First-principles data

the reactant complex for gas-phase oxidative addition of CH₃OH to IrCl₃ to give IrH(CH₃O)Cl₃ (multiplicity = 3) was studied in ωB97X-D3(BJ), where its O-H distance (bond that the reaction breaks) equals 0.97 Å, its O-H Mayer bond order (bond that the reaction breaks) equals 0.92, its Ir-O distance (bond that the reaction forms) equals 2.08 Å, its Ir-O Mayer bond order (bond that the reaction forms) equals 0.42, its Ir-H distance (bond that the reaction forms) equals 2.54 Å and its Ir-H Mayer bond order (bond that the reaction forms) equals 0.00.

the gas-phase oxidative addition Rh(EtCp) + CH3OH → RhH(CH3O)(EtCp) was studied in ωB97X-D3(BJ), where its O-H distance (broken bond, in the product) equals 2.46 Å, its O-H Mayer bond order (broken bond, in the product) equals 0.02, its Rh-O distance (new bond in the product) equals 1.90 Å, its Rh-O Mayer bond order (new bond in the product) equals 0.76, its Rh-H distance (new bond in the product) equals 1.56 Å and its Rh-H Mayer bond order (new bond in the product) equals 0.92.

Within ωB97X-D3(BJ), the gas-phase oxidative addition NbHCp2 + CH3OH → NbH2(CH3O)Cp2 (remark: the path may end in a higher isomer of the product) is found to have a O-H distance (broken bond, in the product) of 3.42 Å, a O-H Mayer bond order (broken bond, in the product) of 0.00, a Nb-O distance (new bond in the product) of 2.03 Å, a Nb-O Mayer bond order (new bond in the product) of 0.82, a Nb-H distance (new bond in the product) of 1.70 Å and a Nb-H Mayer bond order (new bond in the product) of 0.83.